Calculated properties

[PBEsol] cubic NiPdSb (F-43m, cubic), (110) surface, 4.1 Å film: WF = 4.7 eV
[r²SCAN+D3(BJ)] monoclinic Al3Ga2Mg2 (C2/m, monoclinic), (100) surface, 4.7 Å film: WF = 4.1 eV
[r²SCAN+SOC] Ag6ZnGa5 (C2/m), (010) surface, 13.1 Å film: WF = 4.3 eV
[HSE06] ZrTiSn (P-62m), (10-10) surface, 12.9 Å film: WF = 3.7 eV
[HSE06] tetragonal InMg2Y3 (P4/mmm, tetragonal), (110) surface, 5.3 Å film: WF = 3.6 eV
[PBEsol+D3] Au2CaSi2, slab cut parallel to the (100) plane, about 11 Å thick, with Ag for the outermost Au: WF = 4.3 eV
[SOGGA] tetragonal AlV3 (P4/mmm, tetragonal), (110) surface, 10.8 Å film: WF = 4.7 eV
[HSE06] Pd2Ge3 (Pnma), (001) surface, 6.3 Å film: WF = 4.4 eV
[HSE06] hexagonal CeSn (P6_3/mmc, hexagonal), (10-10) surface, 15.1 Å film: WF = 4.3 eV
[r2SCAN] tetragonal FeHf3Rh2 (P4/mmm, tetragonal), (110) surface, 8.8 Å film (remark: doubtful): WF = 4.1 eV
[HSE12s] tetragonal Ba4SrZn5 (P4/mmm, tetragonal), (110) surface, 11.2 Å film: WF = 2.5 eV
[LDA] MgLaGa2Al (I-4m2), (100) surface, 10.8 Å film: WF = 4.0 eV
[HSE06] tetragonal Cu5Pt4 (I4/mmm, tetragonal), (100) surface, 3.9 Å film: WF = 4.8 eV
[HSE06] hexagonal Ge2LaMn3 (P6_3/mmc, hexagonal), (10-10) surface, 10.5 Å film (remark: doubtful): WF = 4.1 eV
[r2SCAN] monoclinic Co2Fe3Ni7 (C2, monoclinic), (001) surface, 12.1 Å film: WF = 5.1 eV
[LDA] hexagonal AlTi2 (P6_3/mmc, hexagonal), (10-10) surface, 7.8 Å film: WF = 3.9 eV